Calculated properties

DFT (PBEsol) run on trigonal Ca₂MgO₃(112̄0) surface in P3̄m1, 9.7 Å film finished: conduction band minimum below the vacuum level = 1.47 eV
DFT (PBEsol) run on tetragonal TiAl₃ in I4/mmm, substitutional Au impurity at the Al site (site 5 of 5), 4.17% Au finished: density of states within about 0.4 eV of the Fermi energy = 0.436 states/eV per atom
MACE-MPA-0 (machine-learned potential) run on monoclinic Au₂Ag₃ in C2/m finished: atomic volume = 18.0 Å³/atom
vdW-DF-cx run on D019 Ni₃In, substitutional Sb impurity at the In site, 1 in 6 (remark: doubtful) finished: total spin moment per cell = 0.018 μB
DFT (LDA) run on tetragonal TiNi₅Cu₂(100) surface in I4/mmm, 7.2 Å film finished: calculated VBM–CBM gap = 0.00 eV
DFT (PBEsol) run on HfAu₄Ga, film, in (100) orientation,, about 7 Å thick ({110} on the underlying tetragonal axes), with Ag for the outermost Au finished: mean distance to the closest neighbouring atom = 2.796 Å, thickness d from the bottommost to the topmost atom = 5.068 Å, nearest-neighbor distance between a substituted site and the rest of the film = 2.822 Å
r2SCAN+SOC run on tetragonal Hf₅Pd₃(110) surface in P4/mmm, 4.6 Å film finished: density of states within about 0.2 eV of the Fermi energy = 0.967 states/eV per atom
hybrid DFT (HSE06) run on orthorhombic KIO₂F₂ in Pca2₁, substitutional Zr impurity at the I site, 1 in 4 (remark: doubtful: the cell isn't fully relaxed) finished: calculated maximum gap around the Fermi energy = 2.883 eV, calculated energy of the lowest unoccupied state relative to the highest occupied state = 1.349 eV, total spin moment per cell = 1 μB, highest spin magnetic moment among all atomic sites = 0.287 μB
PBEsol+DMFT run on tetragonal FePtPdNi₅ in P4/mmm, neutral Pt vacancy, 32-atom cell finished: largest long-lived d-shell local moment in the paramagnetic state = 2.715 μB, largest instantaneous d-electron local moment = 2.889 μB
DFT (LDA) run on trigonal YTlGeBr₆(112̄0) surface in P312, 14.4 Å film finished: conduction band minimum below the vacuum level = 3.52 eV
DFT (r2SCAN) run on tetragonal PdNiCu in I4mm finished: atomic volume = 12.4 Å³/atom
hybrid DFT (HSE06) run on cubic Cs₂AgIrCl₆(110) surface in Fm3̄m, 14.2 Å film finished: mean distance to the closest neighbouring atom = 2.624 Å, geometric slab thickness excluding atomic radii = 14.20 Å, shortest nearest-neighbor distance = 2.315 Å